DFT results

When Ti2AlN(0001) on MgO(100), lattice match 2 is calculated with r2SCAN+rVV10, the shortest interatomic distance across the interface is 2.47 Å and the potential step due to the interface dipole is 2.67 eV.
When Pt(100) on Sr2TiO4(001) is calculated with r2SCAN+rVV10 (remark: this method failed a lab check: work of separation), the work per unit area to separate the interface into two free surfaces is 1.46 J/m².
When KCl(110) on TlCl(110) is calculated with r2SCAN+rVV10, the work per unit area to separate the interface into two free surfaces is 0.360 J/m², the shortest interatomic distance across the interface is 3.05 Å and the potential step due to the interface dipole is -0.514 eV.
We ran r2SCAN+rVV10 on Ni3Y4CsC9 in #31 (partner: Mg(0001)) and found that its work of adhesion to Mg(0001) (r2SCAN+rVV10) is 0.43 J/m², its r2SCAN+rVV10 wetting ratio with Mg(0001) is 0.30 and its r2SCAN+rVV10 interfacial energy with Mg(0001) is 0.57 J/m².
When tetragonal ZrO2(101) on NiBr2(0001) is calculated with r2SCAN+rVV10, the work per unit area to separate the interface into two free surfaces is 0.379 J/m², the shortest interatomic distance across the interface is 3.28 Å and the potential step due to the interface dipole is 0.442 eV.
We ran r2SCAN+rVV10 with HSE06 band edges on CsF(100) on top of PbS(100), lattice match 2 and found that its valence band lineup (film measured from the substrate) is -3.35 eV and its conduction band lineup (film measured from the substrate) is 3.55 eV.
When P41212 SiO2(001) on Fm-3m CaTe(100) is calculated with r2SCAN+rVV10 with HSE06 band edges, the valence band lineup (film measured from the substrate) is -4.50 eV and the conduction band lineup (film measured from the substrate) is 1.03 eV.
We ran r²SCAN on IrGe on In2AsP(110) and found that its interfacial energy γ is 0.720 J/m².